When neutral W on the Ti site (WTi) (site 2 of 2) in Ti₃WSi₈ (C2) (36-atom simulation cell) is calculated with PBEsol, the DOS within ~0.4 eV of EF is 0.409 states/eV per atom. When neutral Tl on the Pt site (TlPt) in PtTl₂ (I4/mcm) (24-atom simulation cell) is calculated with r²SCAN, the DOS within ~0.4 eV of EF is 0.439 states/eV per atom. We ran PBE on FeNi₂ (I4/mmm) and found that its DOS within ~0.4 eV of EF is 0.931 states/eV per atom, its electron spin polarization in an energy window around EF is -48.92 % and its highest spin magnetic moment among all atomic sites is 2.649 Bohr magnetons. When AlB2 (P6/mmm) is calculated with PBEsol, the DOS within ~0.4 eV of EF is 0.127 states/eV per atom. When PbGe2Si3C3Sn3 (Cm) is calculated with r²SCAN, the DOS within ~0.4 eV of EF is 0.210 states/eV per atom. We ran PBE on an Au substitutional (AuPt) in hexagonal close-packed Pt (1-in-36 replacement) (remark: doubtful) and found that its DOS within ~0.4 eV of EF is 1.575 states/eV per atom. When O-site Se (Se_{O}) (next to 2 Nb and 1 W) in Nb₂WVO₈ (P2/m) (1-in-16 replacement) is calculated with vdW-DF-cx, the DOS within ~0.4 eV of EF is 0.512 states/eV per atom, the electron spin polarization in an energy window around EF is 30.61 %, the net spin magnetization integrated over the cell is 4.008 Bohr magnetons and the highest spin magnetic moment among all atomic sites is 1.479 Bohr magnetons. When Ta₃TiSi₄ (Fmmm) is calculated with PBE, the DOS within ~0.4 eV of EF is 0.447 states/eV per atom. When a neutral Ni interstitial (Niᵢ) in Mg₃Ni₂₀B₆ (Fm3̄m) (29-atom simulation cell) is calculated with r²SCAN (remark: doubtful), the DOS within ~0.4 eV of EF is 0.627 states/eV per atom. When Pb substituting for Sb in pyrite-type PtSb2 (Pa-3) (6.25% Pb) is calculated with r²SCAN+rVV10, the DOS within ~0.4 eV of EF is 0.233 states/eV per atom. When a neutral Ge vacancy (VGe) in PtGeSb₂Te₅ (P3m1) (36-atom simulation cell) is calculated with rev-vdW-DF2, the DOS within ~0.4 eV of EF is 0.500 states/eV per atom. We ran r²SCAN+rVV10 on SnGe (P3m1) and found that its DOS within ~0.4 eV of EF is 0.118 states/eV per atom. When Ag-site In (InAg) in B11 TiAg (P4/nmm) (In doping level: 25%) is calculated with PBE, the DOS within ~0.4 eV of EF is 0.695 states/eV per atom. When Ti₂CN (R3̄m) is calculated with PBEsol, the DOS within ~0.4 eV of EF is 0.312 states/eV per atom. When TaWN₂ (Pmm2) is calculated with PBE, the DOS within ~0.4 eV of EF is 0.398 states/eV per atom. We ran r²SCAN on delta-MoN (P6₃mc) and found that its DOS within ~0.4 eV of EF is 0.357 states/eV per atom.